With DFT (PBEsol), we obtain for InGaAl4N3P3 (Cm, monoclinic) (+3% uniaxial strain along [100]) a calculated bandgap of 0.00 eV. Calculations on Cu2CaSiS3Se (Cm, monoclinic) with r2SCAN50 yield a calculated bandgap of 5.38 eV. In experiments on unstrained VGa (phase not stated), the band gap is 0 eV (a metal, no gap). With HSE12, we obtain for VGa (Cmcm, orthorhombic) (on the lattice of TaGa) a calculated bandgap of 0.00 eV. Calculations on La3Fe6Si2Ge (C2/m) with PBEsol+DMFT yield a calculated bandgap of 0.00 eV.